an optimally tuned hybrid (PBE-based) run on tetragonal O4PbZr (space group No. 88) finished: tuned fraction of short-range exact exchange = 19.7 %, quadratic spread of the Wannier function used to tune the functional = 1.49 Å²
DFT (r2SCAN) run on orthorhombic Co2Ga9Sc3 (space group No. 71) finished: mass per unit volume = 6.63 g cm⁻³, E_compound − E_competing phases = 32 meV per atom, cohesive energy per atom = 3.85 eV/atom, total DOS at the Fermi energy = 0.19 per eV per atom
G0W0@r2SCAN, before the exciton run on monoclinic C7H7N2SBr (space group No. 15) finished: calculated G₀W₀ quasiparticle gap (excitonic effects neglected) = 5.68 eV
an optimally tuned hybrid (PBE-based, with a spin-orbit correction) run on monoclinic Cu2Se3Si (space group No. 9) finished: calculated difference between the minimum direct gap and the fundamental gap with the optimally tuned hybrid functional = 0.00 eV
DFT (r2SCAN) run on monoclinic Ca2GdO6Ta (space group No. 14) (remark: the magnetic order is undecided) finished: net magnetic moment μ = 0.70 μB per atom
r2SCAN+rVV10 run on monoclinic BrTe (space group No. 12) finished: mass per unit volume = 5.23 g cm⁻³, E_compound − E_competing phases = 7 meV per atom, cohesive energy per atom = 2.25 eV/atom
r2SCAN+rVV10 run on Cu2ZnSiS4 (space group Pmn21) finished: shear modulus μ = 38 GPa, Young's modulus = 100 GPa
AFQMC on the volume (with the RPA's size correction) run on triclinic Al3Ca3N5 (space group No. 2) finished: bulk modulus from auxiliary-field quantum Monte Carlo = 118.3 GPa, equilibrium volume V_0 from auxiliary-field QMC = 13.33 Å3/atom, relative AFQMC correction to the equilibrium volume = 1.0 %
the RPA on formation and cohesion (on r2SCAN's orbitals) run on rhombohedral AsBa2Cl (space group No. 166) finished: cohesive energy E_coh from ACFDT-RPA = 3.84 eV/atom, energy of formation from the elements within the RPA = -1.95 eV/atom
hybrid DFT (HSE06) run on tetragonal Cd2P4SiSn (space group No. 82) finished: calculated smallest valence-to-conduction band separation at the same k-point = 1.96 eV
DFT (r2SCAN) run on rhombohedral N2Nb3 (space group No. 167) finished: mass per unit volume = 8.20 g cm⁻³, E_compound − E_competing phases = 34 meV per atom, cohesive energy per atom = 6.91 eV/atom, total DOS at the Fermi energy = 0.51 per eV per atom
PBEsol+DMFT at 600 K with a fixed double counting, paramagnetic run on orthorhombic Nb4Si5V2 (space group No. 72) finished: paramagnetic DMFT band gap = 0.0 eV, mass enhancement m*/m from DFT+DMFT = 1.16, coefficient of the T-linear electronic heat capacity per formula unit in DMFT = 19.1 mJ/(mol K²), DMFT instantaneous local magnetic moment = 1.84 Bohr magnetons, local magnetic moment at long times in dynamical mean-field theory = 0.20 Bohr magnetons
the RPA on the bulk modulus (on r2SCAN's orbitals) run on trigonal Bi2Mg4O9 (space group No. 165) finished: B_RPA = 139 GPa
DFT (r2SCAN) run on orthorhombic GdPdZn(101) (space group No. 62) finished: work function Φ = 3.24 eV
DFT (r2SCAN) run on Ruddlesden-Popper MnO4Sr2(001) finished: E_vac − E_VBM = 3.74 eV
DFT (r2SCAN) run on orthorhombic FeMo6Ta5(011) (space group No. 71) finished: E_surf = 3.08 J/m²